Calculated properties

compound  case  functional  remark  result
amorphous SiO$_{2}$ network averaging 1/6 OH group per Si atom (model stoichiometry Si$_{36}$O$_{75}$H$_{6}$)  reaction Si-OH + HBr → Si-Br + H2O of one molecule with one Si-OH bond, at one 1.61 Å bond picked for a low transition state, with the attacked Si bonded to 4 O, and the leaving O to 1 H and 1 Si at an angle of 125° to the bond, with the molecule beside it, before it reacts  r²SCAN+rVV10  the glass is a bond-switching model  attacked-Si Bader charge 3.27 e; AIM charge on the departing oxygen atom -1.47 e; q$_{Bader}$(Br of the molecule) -0.20 e; Bader charge of the transferred hydrogen 0.22 e
freestanding (011)-oriented Hf$_{0.5}$Zr$_{0.5}$O$_{2}$ thin film 16 cation layers thick, cut from the ferroelectric orthorhombic Pca2_1 phase  P ∥ c, alternating Hf/Zr planes, unpassivated  PBEsol on r²SCAN+rVV10 geometries  not checked against measurements  energy of the uncleaved crystal above the bulk monoclinic phase (space group P21/c) 55.2 meV per cation
amorphous ternary oxide containing indium and gallium in a mole ratio of 3 to 1  O atom (neighbours Ga at 1.92 Å (which has 4 O), Ga at 2.00 Å (5 O), In at 2.32 Å (6 O), In at 2.34 Å (6 O); 2.5 Å from the defect) at an O vacancy (charge +2; the missing O was bonded to 3 In and 1 Ga; nearest metals In at 2.0 Å, In at 2.0 Å, Ga at 2.2 Å, In at 2.6 Å and Ga at 3.7 Å)  DFT-r2SCAN  such values missed their lab check; a learned potential made the glass  C_Q(¹⁷O) 2.72 MHz; η (EFG) 0.60
chlorinated α-Al$_{2}$O$_{3}$(0001), with 5.1 terminal Cl and 5.1 bridging OH per nm²  surface O atom (bonded to 3 Al, and to Ti of the adsorbate; 2.6 Å below the adsorbate-free surface's top heavy atom; one of 3 alike) beside the adsorbed product of the step O-H* + Ti(OiPr)4 → O-Ti(OiPr)3* + iPrOH, surface coverage 0.73 nm⁻²  r²SCAN+rVV10  the product may have lower forms  smallest bond length d(O–Al) 1.79 Å; largest bonded O–Al distance 2.00 Å; substrate–adsorbate bond distance d(O–Ti) 2.19 Å
clean Rh(111) single-crystal surface  ordered monolayer of the thiol C11H22S (R-SH → RS* + ½ H2, R = undec-10-enyl), 5.36 × 10¹⁴ molecules/cm², 1 per cell  BEEF-vdW on rev-vdW-DF2 geometries  this kind of calculation missed its lab check; such changes were mostly too negative  coating-induced work function change -1.42 eV
a single Mn adatom on bare NiAl(110)  unreacted with the surface  RPBE  the same calculation in r2SCAN+rVV10 missed its lab check  E$_{b}$ = E$_{slab}$ + E$_{atom}$ − E$_{slab}$+atom 2.32 eV
Bi_5 on clean InP(110)  putative global minimum, unreacted with the surface  DFT-PBEsol  the same calculation in r2SCAN+rVV10 missed its lab check; may include a change of the surface itself  energy released per atom when isolated adatoms aggregate into the cluster (positive if exothermic) 0.69 eV; dissociation energy for loss of one atom as an isolated adatom 0.39 eV; E$_{bind}$ per atom, free-atom reference (positive = stable) 2.83 eV; energy to split into supported clusters of 3 and 2 atoms 1.31 eV
product complex of the gas-phase ligand exchange PtH(CH3)2Cp + AlH3 → PtH2(CH3)Cp + AlH2(CH3)  singlet state  ωB97X-D3(BJ)  -  r_Al–C (bond formed during the reaction) 1.97 Å; MBO(Al–C) for the bond formed during the reaction 1.07